| Compound | System | Functional | Axial stress at an applied strain of 15.75% [GPa] |
|---|---|---|---|
| substitutionally Zn-doped Σ5 (310)[001] symmetric tilt GB in fcc Cu | one Zn atom per 0.20 nm² of boundary, pulled along its normal at 0 K with the lateral lattice held, 40-site bicrystal 3.6 Å across at its narrowest with boundaries 12 Å apart, strain counted from the clean bicrystal's length, tension positive | RPBE | 12.9 |